First-principles data

β-ZrF4 (100) facet, reaction Zr(tfac)2* + F* + Htfac(g) → Zr(tfac)3* + HF(g) (tfac = trifluoroacetylacetonate) at a top Zr atom (originally bonded to 6 F), surface unit cell of 1.54 nm² by rev-vdW-DF2//r2SCAN+rVV10 (remark: not checked against measurements; a state may be metastable; crowded by its periodic images) => reaction energy of the ligand's uptake 0.45 eV